First-principles data

When Ga2AlN3 in Imm2 (bands: hse06, direction: fastest, kelvin: 300, field: 300, length: 50, height: 1.72) is calculated with ensemble Monte Carlo (on r2SCAN's valleys corrected by HSE06, with an input set by hand) (remark: with an input chosen by hand), the average electron velocity over the first 50 nm at 300 kV/cm is 3.20 10⁷ cm/s and the electron mobility parallel to the electric field (Monte Carlo) is 1600 cm2/V·s.